Simulation summary

At the vdW-DF level, A15 AuZr$_{3}$ shows a near-Fermi-level density of states (DOS, window half-width ≈ 0.2 eV) of 1.091 states/eV per atom.
According to PBE+U, zinc blende CuCl (No. 216) has an electron effective mass of 0.30 m₀. Experiment gives it an electron mass of 0.43 m_e.
At the PBEsol level, LiZnP (lithium zinc phosphide) (No. 216) (+1% isotropic strain within the (001) plane) shows a lowest Γ-point phonon frequency excluding acoustic modes (imaginary reported as negative) of 227.6 cm⁻¹, a mean electronic dielectric constant ε$_{∞}$ of 10.08 and an isotropically averaged refractive index n(λ → ∞) of 3.174.
At the PBE level, WHfCN (No. 156) shows an atomic volume of 11.3 Å3/atom.
According to PBE, ordered Hf$_{0.5}$Ti$_{0.5}$O$_{2}$ (No. 7) ((001) in-plane biaxial strain of +1%, no out-of-plane cell relaxation) has a mean NN distance of 1.934 Å, a shortest O nearest-neighbour distance of 1.850 Å and a maximum first-shell O–neighbour separation r$_{max}$ of 2.196 Å.
According to PBEsol, GaTlPAs (No. 25) has a bulk elastic modulus of 62 GPa.
According to SevenNet-0 (machine-learned potential), La$_{4}$PO$_{4}$Cl (No. 12) has a G$_{H}$ of 18.69 GPa and a Hill Young's modulus E$_{H}$ of 49.74 GPa.
At the PBE level, fcc Fe (No. 225) (remark: not the ground state; doubtful) shows a c$_{11}$ of 328.9 GPa, a c$_{12}$ of 143.1 GPa, a ν (Hill average) of 0.226 and a polycrystalline longitudinal sound velocity of 6.657 km/s. As measured, it has a C11 of 154 GPa (γ (fcc), single crystal, 1428 K, adiabatic, approximate) and a C12 of 122 GPa (fcc, 1428 K). As measured, Fe (Im-3m) has a Poisson's ratio of 0.293 (293 K) and a longitudinal speed of sound of 5.85 km/s (polycrystal, 293 K).